Compound  Symmetry  Functional  Remark  Result
CsLiSnBr2Cl4  C2  DFT-HSE06  -  calculated band gap 3.86 eV
Fr2RbBiH3F3  Fmm2, #42  DFT-PBEsol  -  mean high-frequency relative permittivity 3.315; isotropically averaged refractive index n(λ → ∞) 1.821
ScAsS4  P-1, #2  DFT (LDA)  -  atomic volume 20.9 Å^3/atom
Ti2NiPt  P4mm, #99  DFT-HSE06  without LO-TO splitting  highest optical phonon frequency at Γ 273 cm^-1